Computed values

Q: What does PBEsol on HSE06 geometries give for the Si_Ga–Zn_Ga complex in monoclinic Ga2O3 (charge +1, spin 1/2, on the Ga site with 4 O at a mean 1.84 Å and the Ga site with 4 O at a mean 1.84 Å, about C1 symmetry, nucleus: Ga with 4 O at 1.82 to 1.87 Å, 3.25 Å from the atom with the most spin) (remark: the sign means little, as η is near 1)?
A: The e²qQ/h for ⁶⁹Ga is 18.9 MHz.

Task: estimate the r2SCAN on HSE06 geometries result for the Ca_Ga–Fe_Ga complex in wurtzite GaN (charge 0, spin 2, about Cs symmetry, nucleus: Ga with 4 N at 1.92 to 1.96 Å, 3.25 Å from the atom with the most spin, mean of 2 alike) (remark: the sign means little, as η is near 1).
Answer: e²qQ/h for ⁶⁹Ga 13.3 MHz